Computed values

## orthorhombic Cs2MnTiSe4 (cesium manganese titanium selenide) (Fddd, no. 70)
r²SCAN+rVV10 results
highest phonon frequency ω_max: 373 cm-1
highest LO phonon frequency at Γ: 373 cm-1
average phonon frequency: 131 cm-1
first-moment Debye temperature: 252 K
widest phononic band gap: 72 cm-1
phonon zero-point energy EZP: 24.4 meV/atom

## orthorhombic palladium disulfide (Pbca, no. 61), holes
r²SCAN + SOC results
remark: The undoped crystal's own electrons and holes change the coefficient by 10 μV/K or more up to 10¹⁹ per cm³ at 300 K, up to 10²⁰ at 600 K and up to 10²⁰ at 900 K, and the second set's often at heavier doping and lower temperature too. Those values, of which some even have their sign reversed, hang on the gap, and on giving electrons and holes the same relaxation time. r2SCAN usually makes a gap too narrow. HSE06 gives these bands a gap of 0.86 eV
(S²σ/τ)_max at T = 300 K: 5.6 ×10¹⁰ W/(m K² s)
(S²σ/τ)_max at T = 600 K: 13 ×10¹⁰ W/(m K² s)
(S²σ/τ)_max at T = 900 K: 21 ×10¹⁰ W/(m K² s)

## orthorhombic Gd2CuO4 (gadolinium cuprate) (Cmce, no. 64), at a temperature of 600 K
DFT (r2SCAN) results
wavenumber below which modes carry 50% of the heat in a polycrystal with 100 nm grains: 82 cm-1
wavenumber below which modes carry 90% of the heat in a polycrystal with 100 nm grains: 438 cm-1

## monoclinic PtSe4 (platinum selenide) (P2_1/c, no. 14), at a temperature of 300 K
r²SCAN+rVV10 results
remark: metallic, and in good metals electrons carry most of the heat; the lattice part leaves out scattering by electrons, so may be too high
lattice thermal conductivity along the a axis within a single 100 nm grain: 0.68 W/mK
phonon thermal conductivity in the b direction inside one 100 nm grain: 5.3 W/mK
grain-interior phonon thermal conductivity parallel to c at 100 nm grain size: 4.0 W/mK

## LiGe2N3 (Cmc21)
DFT (r2SCAN) results
Kurtz–Perry effective second-harmonic generation coefficient dKP: 3.39 pm/V
largest second-harmonic generation d coefficient for all-parallel polarisations: 4.69 pm/V
Miller's delta: 0.061 pm/V

## SrCaZnSbAs (Cmc21)
r²SCAN + SOC results
remark: The undoped crystal's own electrons and holes change the coefficient by 10 μV/K or more up to 10¹⁸ per cm³ at 900 K, and the second set's often at heavier doping and lower temperature too. Those values hang on the gap, and on giving electrons and holes the same relaxation time. r2SCAN usually makes a gap too narrow. HSE06 gives these bands a gap of 0.83 eV
a-axis electrical conductivity per relaxation time σ/τ of the undoped material at 300 K: 9.5e-06 ×10¹⁸ per Ω m s
a-axis electrical conductivity per relaxation time σ/τ of the undoped material at 600 K: 0.012 ×10¹⁸ per Ω m s
a-axis electrical conductivity per relaxation time σ/τ of the undoped material at 900 K: 0.17 ×10¹⁸ per Ω m s
undoped conductivity σ along lattice vector b divided by scattering time τ at 300 K: 2.5e-06 ×10¹⁸ per Ω m s
undoped conductivity σ along lattice vector b divided by scattering time τ at 600 K: 0.0033 ×10¹⁸ per Ω m s
undoped conductivity σ along lattice vector b divided by scattering time τ at 900 K: 0.049 ×10¹⁸ per Ω m s

## orthorhombic CaCl2·2H2O (Pbcn, no. 60), holes
HSE06 + SOC results
(S²σ/τ)_max at T = 300 K: 30 ×10¹⁰ W/(m K² s)
(S²σ/τ)_max at T = 600 K: 36 ×10¹⁰ W/(m K² s)
(S²σ/τ)_max at T = 900 K: 32 ×10¹⁰ W/(m K² s)

## monoclinic CsAg3S2 (cesium silver sulfide) (C2/m, no. 12)
DFT (r2SCAN) results
static k value: 13.2